Computed values

HgTl2 (space group I4/mmm) | r2SCAN+rVV10 | density ρ: 12.23 g/cm^3 | energy relative to the most stable decomposition products: 14 meV per atom | atomization energy per atom: 1.82 eV per atom | density of states at the Fermi energy: 0.51 per eV per atom
Mn2Ni (space group Immm) | r2SCAN+rVV10 | E_form: -0.20 eV per atom